First-principles data

According to HSEsol, substitutional N on the C site (next to 1 Si) in trigonal PbSiC2 in No. 156 (25% N) (remark: doubtful) has a total magnetic moment per cell of 0.360 μ_B and a maximum site-projected spin moment of 0.163 μ_B.
According to GGA-PBEsol, substitutional Sb on the Se site in rhombohedral HgCdSeTe in No. 160 (1 in 7) (remark: doubtful) has a total magnetic moment per cell of 0.199 μ_B and a maximum site-projected spin moment of 0.026 μ_B.
According to GGA-PBE, the neutral Cs vacancy in cubic RbCsGeF6 in No. 216 (36-atom cell) has a total magnetic moment per cell of 1 μ_B and a maximum site-projected spin moment of 0.044 μ_B.
At the r²SCAN level, substitutional N on the O site in tetragonal VLaO4 in No. 141 (4.17% N) shows a total magnetic moment per cell of 1 μ_B and a maximum site-projected spin moment of 0.564 μ_B.
At the GGA-PBEsol level, substitutional S on the F site in hexagonal H4PF in No. 186 (1 in 6) shows a total magnetic moment per cell of 1 μ_B and a maximum site-projected spin moment of 0.127 μ_B.
At the r2SCAN+D3(BJ)-ATM level, substitutional P on the O site in trigonal TiO2 in No. 152 (1 in 18) shows a total magnetic moment per cell of 1 μ_B and a maximum site-projected spin moment of 0.408 μ_B.
At the PBE+D3 level, Ge substituting for B in KBBF (KBe2BO3F2) in R32 (1 in 4) shows a total magnetic moment per cell of 1 μ_B and a maximum site-projected spin moment of 0.200 μ_B.
According to GGA-PBEsol, Ge substituting for P (next to 3 Al and 1 Ga) in GaAlP2 in R3m (under -2.4% of biaxial strain in the (0001) plane ({111} on the underlying cubic axes), 1 in 16) (remark: doubtful: the moment doesn't fit the electron count, so bands are partly filled on this k-mesh) has a total magnetic moment per cell of 0.557 μ_B and a maximum site-projected spin moment of 0.128 μ_B.
According to GGA-PBEsol, S substituting for N in Sr2CN2Cl2 in C2/m (25% S) has a total magnetic moment per cell of 1 μ_B and a maximum site-projected spin moment of 0.187 μ_B.
According to r²SCAN, substitutional N on the O site in t-HfO2 (under -2% of biaxial strain in the (001) plane, 25% N) (remark: doubtful: the moment doesn't fit the electron count, so bands are partly filled on this k-mesh) has a total magnetic moment per cell of 0.796 μ_B and a maximum site-projected spin moment of 0.470 μ_B.
At the r²SCAN level, substitutional Fe on the Mn site in rhombohedral MnSe in No. 166 (1 in 14) shows a total magnetic moment per cell of 1 μ_B and a maximum site-projected spin moment of 4.345 μ_B.
According to SCAN, substitutional Pb on the Li site in LiNbO3-type TaLiO3 (1 in 8) (remark: doubtful) has a total magnetic moment per cell of 0.253 μ_B and a maximum site-projected spin moment of 0.060 μ_B.
At the GGA-PBE level, substitutional N on the O site in tetragonal LaOH in No. 129 (1 in 8) (remark: doubtful) shows a total magnetic moment per cell of 1 μ_B.
At the PBE+rVV10L level, a neutral Zr vacancy in ZrTiS4 in P-3m1 (24-atom cell) (remark: doubtful: the moment doesn't fit the electron count, so bands are partly filled on this k-mesh) shows a total magnetic moment per cell of 2.198 μ_B and a maximum site-projected spin moment of 0.227 μ_B.
At the DFT-LDA level, substitutional Mn on the Cd site in wurtzite CdS (25% Mn) shows a total magnetic moment per cell of 5 μ_B and a maximum site-projected spin moment of 4.207 μ_B.
According to DFT-LDA, the neutral Mo vacancy in 2H-MoS2 (under +1.5% of biaxial strain in the (0001) plane, 24-atom cell) has a total magnetic moment per cell of 0.000 μ_B and a maximum site-projected spin moment of 0.000 μ_B.
According to DFT-LDA, substitutional Pb on the Al site in orthorhombic ordered Ga0.5Al0.5As in No. 31 (1 in 8) (remark: doubtful) has a total magnetic moment per cell of 0.000 μ_B and a maximum site-projected spin moment of 0.000 μ_B.
According to WC, the neutral Ga vacancy (site 2 of 5) in trigonal Ga5InP2As4 in No. 156 (36-atom cell) (remark: doubtful) has a total magnetic moment per cell of 0.000 μ_B and a maximum site-projected spin moment of 0.000 μ_B.
According to GGA-PBEsol, a neutral Fe vacancy in Co2FeSi in Fm-3m (32-atom cell) has a total magnetic moment per cell of 37.71 μ_B and a maximum site-projected spin moment of 2.762 μ_B.
At the LDA+U level, substitutional Bi on the vanadium site in tetragonal Cr2VO6 in No. 136 (1 in 4) shows a total magnetic moment per cell of 20 μ_B and a maximum site-projected spin moment of 2.613 μ_B.
According to GGA-PBE, substitutional Ti on the vanadium site in rhombohedral VO in No. 166 (1 in 16) has a total magnetic moment per cell of 1 μ_B and a maximum site-projected spin moment of 1.812 μ_B.
At the AM05 level, the neutral Si vacancy (site 5 of 5) in monoclinic ordered Ge0.5Si2.5N4 in No. 6 (28-atom cell) shows a total magnetic moment per cell of 3.977 μ_B and a maximum site-projected spin moment of 0.637 μ_B.
At the DFT-LDA level, a neutral Al-on-As antisite (site 2 of 2) in tetragonal ordered AlSb0.25As0.75 in No. 111 (under +1.5% of biaxial strain in the (001) plane, 64-atom cell) (remark: doubtful: the moment doesn't fit the electron count, so bands are partly filled on this k-mesh) shows a total magnetic moment per cell of 1.766 μ_B and a maximum site-projected spin moment of 0.117 μ_B.
According to optB88-vdW, substitutional N on the O site (next to 1 Sb and 1 Ta) in tetragonal TaK2SbO6 in No. 123 (16.7% N) has a total magnetic moment per cell of 1 μ_B and a maximum site-projected spin moment of 0.475 μ_B.